With PET-OMat-S (machine-learned potential), we obtain for BiPd5 (Cmme, no. 67) (+0.75% [100] uniaxial strain) a volume of 17 Å³ per atom.

With DFT-PBEsol, we obtain for GaPt2Fe (I4/mmm, no. 139) a theoretical band gap of 0.0 eV.